Calculated properties

titanium disilicide [Fddd], randomly distributed substitutional P on Si sites, 4% of Si sites, equivalent to 2.9 per 100 total lattice sites by GGA-PBEsol => root-mean-square displacement of atoms from their ideal lattice positions 0.03 Å, largest principal strain against the perfect crystal at equal volume (in any cell, uncertain by up to 2 points) 0.2 %
amorphous ZrO2 on amorphous Al2O3, Al atom (bonded to 5 O at 1.81 to 1.98 Å; 5.6 Å into the amorphous Al2O3 from the interface) in a stack by PBEsol ΔSCF on HSE06 geometries (remark: atoms' shifts narrowly missed their lab check; one small model of the interface; the frozen core made Al's shifts 12% off in test molecules) => ΔBE(Al 2p) vs. the amorphous Al2O3 interior mean -0.14 eV, initial-state Al 2p core-level shift with respect to the average line position inside the a-Al2O3 -0.06 eV, final-state part of the Al 2p CLS (vs. a-Al2O3 interior mean) -0.08 eV
Mo(110), with half a layer of O in threefold hollows (2×1), C atom (in C6H16NSi; bonded to 3 H and C; one of 4 alike) of reacted SiH3(NiPr2) (split into C6H16NSi (on O) and H (on Mo)), coverage 0.89 per nm² by r2SCAN ΔSCF on r2SCAN+rVV10 geometries (remark: not checked against measurements; other products may be lower; the hole is probably overscreened in this small cell) => E_B(C 1s) + Φ(adsorbate-free surface) − E_B(C 1s, C bonded to 3 H and C in SiH3(NiPr2) gas) 0.10 eV, screening contribution to the C 1s binding energy shift with respect to C bound to 3 H and C in gaseous SiH3(NiPr2) (adsorbate-free surface work function added) -0.85 eV
N_O defect in a-In-Ga-Zn-O with a cation ratio of In:Ga:Zn = 2:3:1, at the oxygen site bound to gallium at 1.81 and 1.87 Å and to indium at 2.25 Å before defect formation by HSE06 (relaxed in HSE06) (remark: a learned potential made the glass; not checked against measurements, and a related check on crystals missed; one site in one model) => transition level ε(+/0) measured down from the CBM 0.96 eV, transition level ε(0/−) measured down from the CBM 1.43 eV, transition level ε(+/−) measured from the VBM 1.44 eV, transition level ε(+/0) measured from the VBM 1.67 eV, transition level ε(0/−) measured from the VBM 1.21 eV